r²SCAN gives Ti8CN3 (space group P2/m) a minimum distance from C to its nearest neighbors of 2.098 Å and a maximum first-shell bond length around carbon of 2.100 Å.
GGA-PBE gives Li2Be2CTe (space group P4mm) (at 15 GPa) (remark: doubtful) a minimum distance from C to its nearest neighbors of 1.766 Å and a maximum first-shell bond length around carbon of 1.766 Å.
GGA-PBEsol predicts that CPb3 (space group Pm) has a minimum distance from C to its nearest neighbors of 1.286 Å and a maximum first-shell bond length around carbon of 2.289 Å.
GGA-PBE predicts that Si8C7Ge (space group Pm) has a minimum distance from C to its nearest neighbors of 1.870 Å and a maximum first-shell bond length around carbon of 1.990 Å.
GGA-PBE predicts that GeSi8C3 (space group Cm) has a minimum distance from C to its nearest neighbors of 1.609 Å and a maximum first-shell bond length around carbon of 2.010 Å.
GGA-PBE predicts that Zr6CN5 (space group C2/m) has a minimum distance from C to its nearest neighbors of 2.285 Å and a maximum first-shell bond length around carbon of 2.308 Å.
r²SCAN predicts that Ta4VCN4 (space group Cm) has a minimum distance from C to its nearest neighbors of 2.177 Å and a maximum first-shell bond length around carbon of 2.240 Å.
GGA-PBEsol predicts that GeSi9C2 (space group Pm) has a minimum distance from C to its nearest neighbors of 1.914 Å and a maximum first-shell bond length around carbon of 2.051 Å.